Calculated properties

ordered Sc$_{0.5}$In$_{0.5}$N (P2/m)
functional: PET-OMAD-S (machine-learned potential)
average volume per atom: 12 Å^3/atom

NaBrF$_2$ (P6$_3$/mmc), uniaxial strain ε = -1% along [0001]
functional: HSE06
calculated lowest direct band-gap energy E$_{dir}$: 3.244 eV

CsVOBr3Cl (P1)
functional: r²SCAN+D3(BJ)-ATM
remark: doubtful
hole eff. mass (directional harmonic avg.): 2.451 m_0

NaTl$_4$Br$_3$I$_2$ (C2/m)
functional: PET-MAD-S 1.6 (machine-learned potential)
bulk modulus K: 14 GPa

ordered Mg$_{0.5}$Hg$_{0.5}$Se (Pmn2$_1$)
functional: PBEsol
remark: without LO-TO splitting
ω$_{max}$(Γ): 255 cm^-1

GaBP2 (R3m), +3% biaxial strain in the (0001) plane
functional: r²SCAN
average volume per atom: 17 Å^3/atom

RbNaZnSe2 (I-4m2)
functional: PBEsol+D3
average volume per atom: 26 Å^3/atom

ordered Ba$_{2.5}$Ca$_{1.5}$Cd (P1)
functional: HSE06
polycrystalline P-wave velocity: 2.437 km s⁻¹
polycrystalline transverse sound velocity: 1.380 km s⁻¹
θ$_D$ from elastic constants: 125.4 K

YbOCl (R$\bar{3}$m), at a pressure of 2 GPa
functional: r²SCAN+D3(BJ)
near-Fermi-level density of states (DOS, window half-width ≈ 0.2 eV): 3.187 states/eV per atom

Cu$_2$CdSiSTe$_2$Se (Cm)
functional: HSE06
calculated band-gap energy: 1.3 eV

TaTe$_4$ (P4/mcc)
functional: r²SCAN
remark: without LO-TO splitting
ω$_{max}$(Γ): 177 cm^-1

Cs2KOI (P4/mmm)
functional: SevenNet-l3i5 (machine-learned potential)
G$_{VRH}$: 8.98 GPa
E$_{Hill}$: 22.99 GPa
elastic stiffness constant C$_{11}$: 30.40 GPa
elastic stiffness constant C$_{12}$: 9.68 GPa
elastic stiffness constant C$_{13}$: 11.26 GPa
elastic stiffness constant C$_{33}$: 31.98 GPa

MoCuAl (Fmmm)
functional: HSE06
calculated band-gap energy: 0.0 eV

3R-MoSe$_2$ (R3m), uniaxial strain ε = -1% along [11$\bar{2}$0]
functional: HSE06+D3
calculated lowest direct band-gap energy E$_{dir}$: 2.063 eV
strain energy: 1.248 meV/atom
σ (uniaxial, tension positive): -1.912 GPa
experiment: unstrained MoSe2 (2H, P63/mmc): smallest direct gap 1.6 eV

Pt$_6$AgSb (Fm$\bar{3}$m), using the Pt$_6$CuSb cell parameters
functional: LDA
near-Fermi-level density of states (DOS, window half-width ≈ 0.2 eV): 0.702 states/eV per atom

Ta$_8$Ag (I4/mmm)
functional: EAM (force field)
G$_{VRH}$: 63.38 GPa
E$_{Hill}$: 169.3 GPa
elastic stiffness constant C$_{11}$: 228.8 GPa
elastic stiffness constant C$_{12}$: 143.2 GPa
elastic stiffness constant C$_{13}$: 142.2 GPa
elastic stiffness constant C$_{33}$: 229.3 GPa

YAl2GaN4 (Pm)
functional: SevenNet-0 (machine-learned potential)
remark: without LO-TO splitting
ω$_{max}$(Γ): 686 cm^-1

NbBrCl (P3m1)
functional: rVV10
remark: doubtful: the cells may be in different spin or electronic states, so their differences needn't come from the stated change
lowest optical-branch frequency at the BZ center (negative for an imaginary mode): 148.9 cm^-1

Zr$_3$Se$_4$Te$_2$ (P3m1)
functional: r²SCAN+D3(BJ)
average volume per atom: 27 Å^3/atom

Ti2N (P-3m1), +3.6% shear strain between [11-20] and [1-100]
functional: MS-B86bl
near-Fermi-level density of states (DOS, window half-width ≈ 0.2 eV): 0.941 states/eV per atom
avg. Fermi velocity v$_F$: 2.367 10⁵ m/s
strain energy: 6.815 meV/atom
τ$_{shear}$: 5.622 GPa

ZnGeO$_3$ ilmenite
functional: PBEsol
lowest optical-branch frequency at the BZ center (negative for an imaginary mode): 125.8 cm^-1
relative permittivity ε$_r$ (electronic contribution, averaged over directions): 4.467
directionally averaged long-wavelength refractive index: 2.113

SrBaSi (P4$_2$/mmc)
functional: PBEsol
elastic stiffness constant C$_{44}$: 8.43 GPa
Poisson's ratio (Voigt–Reuss–Hill average): 0.291
polycrystalline P-wave velocity: 3.379 km s⁻¹
polycrystalline transverse sound velocity: 1.835 km s⁻¹
θ$_D$ from elastic constants: 180.9 K

MgBeZn$_2$Se$_4$ (P3m1)
functional: PBEsol+U
average electron effective mass: 0.15 m_0

NaGeP (P6$_3$mc)
functional: PBEsol
formation energy from the elements: -0.3 eV/atom